{"formula": "O5 Ta2", "sg": "Pmmn", "case": "-0.8% (100) biaxial strain", "experimental value": "unstrained O5 Ta2 (phase not stated): band gap 3.9 eV", "xc": "DD-r²SCANH", "remark": "doubtful: the cell's symmetry or starting geometry may have kept it from a lower structure", "calculated band gap [eV]": 4.3}
{"formula": "Cs2 F5 Ni1", "sg": "P4/mmm", "case": "-3.6% strain along [001], no Poisson relaxation", "xc": "r2SCAN", "calculated band gap [eV]": 1.2}
{"formula": "Ag5 Ba2 Bi1 Se6", "sg": "C2/m", "xc": "BEEF-vdW", "volume [Å³ per atom]": 28}
{"formula": "Si3Ge2Sn", "sg": "I-4m2", "xc": "vdW-DF3-opt2", "lowest optical phonon at the zone centre (negative if imaginary) [cm⁻¹]": 50.44}
{"formula": "Sc4HfTiIr6", "sg": "C2/m", "case": "+1% biaxial strain in the (100) plane, other dimensions held", "xc": "r2SCAN", "mean distance to the nearest neighbour [Å]": 2.759, "shortest distance from Sc to its first shell of neighbours [Å]": 2.770, "longest distance from Sc to its first shell of neighbours [Å]": 3.441}
{"formula": "D022 TaPd3", "sg": "I4/mmm", "xc": "r2SCAN", "density of states within about 0.2 eV of the Fermi level [states/eV per atom]": 0.339, "mean Fermi velocity [10⁵ m/s]": 5.589, "Drude plasma energy (mean over directions) [eV]": 4.540, "Drude plasma energy (in the basal plane) [eV]": 4.773, "Drude plasma energy (along c) [eV]": 4.034, "resistivity times mean free path, ρλ (mean over directions) [10⁻¹⁶ Ω m²]": 15.04}
{"formula": "MoPt3", "sg": "Pmmn", "xc": "HISS", "calculated band gap [eV]": 0.0}
{"formula": "Si1 Te1 Y2", "sg": "P4/mmm", "xc": "HSEsol", "calculated band gap [eV]": 0.0}
{"formula": "Ag3 F1 H2", "sg": "I4/mmm", "xc": "PBEsol", "remark": "doubtful: the cell is unstable against strain in DFT", "elastic constant C11 [GPa]": 57.57, "elastic constant C12 [GPa]": 56.18, "elastic constant C13 [GPa]": 69.54, "elastic constant C33 [GPa]": 218.6, "elastic constant C44 [GPa]": -8.03}
{"formula": "Ag1 As1 Cu1 O4", "sg": "I-4", "case": "[100], [001] shear strain component = +4.5%", "xc": "HSE06", "calculated band gap [eV]": 2.8}
{"formula": "Al1 In1 P2", "sg": "P3m1", "case": "-2.25% strain along [0001], no Poisson relaxation", "experimental value": "Al0.5In0.5P (alloy, F-43m): smallest direct gap 2.61 eV (film, 6e+17 carriers per cm³, p-type cladding layer in laser structure, photoreflectance)", "xc": "HSE06", "calculated band gap [eV]": 2.3}
{"formula": "post-aragonite SrCO3", "sg": "Pmmn", "xc": "r2SCAN", "energy relative to the R3m structure [meV/atom]": 54.08}
{"formula": "Fe1 Ga2 S4", "sg": "P-42m", "xc": "HSE06", "remark": "not the ground state", "calculated band gap [eV]": 2.4}
{"formula": "Al5 N6 Sc1", "sg": "P-4m2", "case": "under biaxial strain of +1.6% in the (110) plane, other dimensions fixed", "xc": "HSE06", "calculated smallest direct gap [eV]": 3.918}
{"formula": "Br6 Mg1 Mo1", "sg": "R-3", "xc": "TM", "energy of formation [eV per atom]": -1.0}
{"formula": "Ca1 Ga2 Pb1 Pd1", "sg": "I4mm", "xc": "r2SCAN", "density of states within about 0.2 eV of the Fermi level [states/eV per atom]": 0.347}
{"formula": "Sr3Ga2SnSi", "sg": "Imm2", "xc": "r2SCAN", "energy of formation [eV per atom]": -0.6}
{"formula": "In1 La1 O1 Se2", "sg": "P4/nmm", "xc": "PBEsol+U", "calculated smallest direct gap [eV]": 0.783}
{"formula": "Hf3TiSe5Te3", "sg": "P3m1", "case": "at 8 GPa", "xc": "HSE06", "density of states within about 0.4 eV of the Fermi level [states/eV per atom]": 0.213}
{"formula": "Ag1 Cu1 Hg1 Si1 Te4", "sg": "I-4", "xc": "LDA", "energy of mixing from Cu2HgSiTe4 and Ag2HgSiTe4 in the I-42m structure [meV/atom]": -0.984}
{"formula": "Pb3 S1 Se2", "sg": "C2/m", "xc": "HSE06", "calculated band gap [eV]": 0.7}
{"formula": "Ba1 Li2 Sb2 Sr1", "sg": "P-3m1", "xc": "SevenNet-l3i5 (machine-learned potential)", "remark": "without LO-TO splitting", "top optical phonon [cm⁻¹]": 317}
{"formula": "NiAu5Pd2", "sg": "C222", "xc": "EAM (force field)", "shear modulus (Hill average) [GPa]": 36.04, "Young's modulus (Hill average) [GPa]": 101.0, "highest zone-centre vibration of the computed cell [cm⁻¹]": 164.8, "energy of mixing from Ni3Pd and Au3Pd in the I4/mmm structure [meV/atom]": -5.428, "Poisson's ratio (Hill average)": 0.402, "longitudinal speed of sound in a polycrystal [km/s]": 3.643}
{"formula": "Ca2CdSnN", "sg": "P4/mmm", "xc": "PBEsol", "remark": "without LO-TO splitting", "top optical phonon [cm⁻¹]": 385}